Computed values

formula; symmetry; system; theory; remark; result
La3In2; Immm; -; rMS-RPBEl; -; density of states within about 0.4 eV of the Fermi energy 0.870 states/eV per atom
D024 TiPt3; P63/mmc; Bi substituting for Pt (site 1 of 2), 1 in 24; HSE06 hybrid DFT; -; density of states within about 0.4 eV of the Fermi energy 0.334 states/eV per atom
YNi3Ga2; P6/mmm; -; HISS; -; density of states within about 0.4 eV of the Fermi energy 0.379 states/eV per atom
Fe6GaAl; P4/mmm; Pb substituting for Al, 1 in 4; DFT-LDA; -; "density of states within about 0.4 eV of the Fermi energy 0.830 states/eV per atom; near-EF spin polarization -32.04 %; net magnetic moment of the simulation cell (spin only) 54.52 Bohr magnetons; largest single-site spin moment (m_max) 2.295 Bohr magnetons"
Sr2CuNi3Sb4; P-4m2; -; r2SCAN meta-GGA; -; density of states within about 0.4 eV of the Fermi energy 0.486 states/eV per atom
Y2PdAu3Ga4; P-4m2; neutral Ga vacancy (site 3 of 3), supercell of 30 atoms; MS-B86bl; -; density of states within about 0.4 eV of the Fermi energy 0.443 states/eV per atom
Ir2RhNiAl4; P4mm; neutral Ni-on-Ir antisite defect (8-fold site), supercell of 32 atoms; r2SCAN meta-GGA; -; density of states within about 0.4 eV of the Fermi energy 0.336 states/eV per atom
Fe13Co3; P4/mmm; -; DFT-LDA; -; "density of states within about 0.4 eV of the Fermi energy 0.964 states/eV per atom; near-EF spin polarization 5.28 %; largest single-site spin moment (m_max) 2.340 Bohr magnetons"
Ti5Al2C2N; R-3m; Sn substituting for Ti (next to 3 C), 1 out of 20; vdW-DF-cx; -; density of states within about 0.4 eV of the Fermi energy 0.409 states/eV per atom
Rh3Pt; P63/mmc; neutral Rh vacancy, supercell of 24 atoms; HSE06 hybrid DFT; -; density of states within about 0.4 eV of the Fermi energy 1.323 states/eV per atom
Y4Ir7Ge6; Im-3m; neutral Y-on-Ir antisite defect (4-fold site), supercell of 34 atoms; DFT (PBEsol); -; density of states within about 0.4 eV of the Fermi energy 0.370 states/eV per atom
LaZn2Al2; I4/mmm; Hg substituting for Al, 1 out of 10; r2SCAN meta-GGA; -; density of states within about 0.4 eV of the Fermi energy 0.332 states/eV per atom
AgCu3Al12; Fmmm; -; DFT-LDA; -; density of states within about 0.4 eV of the Fermi energy 0.288 states/eV per atom
Y3Pd12In; P4/mmm; Sc substituting for Y (site 2 of 2), 1 in 6; DFT (PBEsol); -; density of states within about 0.4 eV of the Fermi energy 0.657 states/eV per atom
Pd3Au2Al; Cmmm; -; DFT-LDA; -; density of states within about 0.4 eV of the Fermi energy 0.298 states/eV per atom
Ta2Nb2RuCo7; C2/m; Pt substituting for Co (site 3 of 4), 1 out of 21; r2SCAN meta-GGA; -; density of states within about 0.4 eV of the Fermi energy 1.359 states/eV per atom
Sc4BiSb2; I-42d; -; HSE06 hybrid DFT; -; density of states within about 0.4 eV of the Fermi energy 0.839 states/eV per atom
MgHf4N5; I4/m; -; vdW-DF; -; density of states within about 0.4 eV of the Fermi energy 0.203 states/eV per atom
HfZrIBr3Cl2; P1; -; DFT-LDA; doubtful; density of states within about 0.4 eV of the Fermi energy 0.527 states/eV per atom
C14 TiCr2; P63/mmc; Pt substituting for Cr (6-fold site), 1 in 24; HSE06 hybrid DFT; -; density of states within about 0.4 eV of the Fermi energy 0.452 states/eV per atom
RhPt2B; Pmmn; neutral Rh vacancy, supercell of 32 atoms; HSE06 hybrid DFT; -; density of states within about 0.4 eV of the Fermi energy 0.461 states/eV per atom
Zr3N2S; P63/mmc; neutral S vacancy, supercell of 48 atoms; r2SCAN+rVV10; -; density of states within about 0.4 eV of the Fermi energy 0.337 states/eV per atom
ScPtNiSn; F-43m; Mn substituting for Sc, 1 out of 8; r2SCAN meta-GGA; -; "density of states within about 0.4 eV of the Fermi energy 0.538 states/eV per atom; near-EF spin polarization 0.32 %; net magnetic moment of the simulation cell (spin only) 4.383 Bohr magnetons; largest single-site spin moment (m_max) 3.777 Bohr magnetons"
Sr2Au3Ga6; P31m; neutral Au vacancy, supercell of 33 atoms; HSE06 hybrid DFT; -; density of states within about 0.4 eV of the Fermi energy 0.349 states/eV per atom